reaction MoCp(CO)2(NO)* → MoCp(CO)(NO)* + CO* on Mo(110) precovered with 4.6 NH per nm², 1.75 nm² cell | RPBE//rev-vdW-DF2 (remark: an adsorbed state may be short-lived) | activation energy (Ea) relative to the adsorbed reactant state 0.45 eV
the reaction Rh(hfac)(CO)2* → Rh(hfac)(CO)* + CO* on Rh(211) precovered with 5.6 O per nm², 1.78 nm² cell, hfac: hexafluoroacetylacetonate | rev-vdW-DF2 (remark: this method missed its lab check on clean surfaces' barriers) | activation energy (Ea) relative to the adsorbed reactant state 0.21 eV | ETS relative to the gas-phase reactant -1.92 eV
SiH4* → SiH3* + H* on Ir(211) with 1.6 hfac ligands per nm² preadsorbed, 1.82 nm² cell, hfac: hexafluoroacetylacetonate | optB88-vdW//rev-vdW-DF2 (remark: the same calculation in rev-vdW-DF2 missed its lab check on clean surfaces' barriers; it may split as it lands; the saddle is mainly another motion than the bond's breaking; a reactant or product has no intact minimum) | activation energy (Ea) relative to the adsorbed reactant state 0.27 eV
reaction Ru(EtCp)2* → Ru(cyclo[C(CH2CH3)CCHCHCH])(EtCp)* + H* on Ru(10-15) | rev-vdW-DF2 (remark: this method missed its lab check; an adsorbate's ring lies on the surface, and has nearly left its metal; the barrier may be too low, as DFT didn't follow the whole path) | activation energy (Ea) relative to the adsorbed reactant state 0.56 eV
reaction Mo(N(CH3)2)4* → Mo(N(CH3)2)3* + N(CH3)2* on Mo/Si-terminated tetragonal MoSi2(110) | r2SCAN+rVV10//rev-vdW-DF2 (remark: the same calculation in rev-vdW-DF2 missed its lab check) | activation energy (Ea) relative to the adsorbed reactant state 1.18 eV | ETS relative to the gas-phase reactant -3.17 eV